Calculations on AlH(CH2CHCH2) adsorbed on the Al/Ir-terminated IrAl(110) surface with RPBE//rev-vdW-DF2 (remark: the same calculation in rev-vdW-DF2 missed its lab check) yield a formation energy (against Al(s), CH4(g) and H2(g)) of 2.07 eV.
With rev-vdW-DF2, we obtain for atomic Si adsorbed on Si-terminated tetragonal MoSi2(112) (remark: this method missed its lab check) a formation energy (against SiH4(g) and H2(g)) of -0.19 eV.